First-principles data

When PtS2 (P-3m1) is measured, a = 3.54, c = 5.02 Å (CdI2 type (C6)). Within r²SCAN+D3(BJ), 1T-platinum disulfide (P$\bar{3}$m1) is found to have a lattice constant a of 3.547 Å.
Within SevenNet-l3i5 (machine-learned potential), cubic Zn$_{3}$CuO$_{4}$ (zinc copper oxide) (Pm$\bar{3}$m) is found to have a bulk modulus of 170 GPa.
monoclinic AuIrRhRuMg$_{4}$ (P2/m) was studied in HSE06 hybrid DFT, where its calculated band gap equals 0.00 eV.
In the lab, SrPtGe3 (I4mm) shows a band gap of 0 eV (BaNiSn3 type, a metal, no gap). tetragonal SrPtGe$_{3}$ (strontium platinum germanide) (I4mm) was studied in r²SCAN+rVV10, where its calculated band gap equals 0.00 eV.
Within r²SCAN+rVV10+SOC, a neutral C interstitial in Ta5BGe3 (P63/mcm) (36-atom cell) is found to have a density of states within about 0.4 eV of the Fermi level of 0.387 states/eV per atom.
Within rev-vdW-DF2, Bi substituting for Zr in tetragonal TiZrGe$_{2}$Te$_{2}$ (P4mm) (1 in 4) is found to have a calculated gap between filled and empty levels of 0.000 eV.
Within r2SCAN meta-GGA, Lu substituting for Sc in wolframite-type scandium tantalate (P2/c) (1 in 4) is found to have a lattice constant a of 4.853 Å, a lattice constant b of 5.701 Å, a lattice constant c of 5.139 Å, a mean distance from the doped site to its 6 nearest neighbours of 2.200 Å and a change in volume per atom of 1.716 %.
Within HSEsol, a (110)-oriented orthorhombic In$_{2}$AsSb surface (Pmc2$_{1}$) (11.6 Å film) is found to have an electron affinity of 4.05 eV.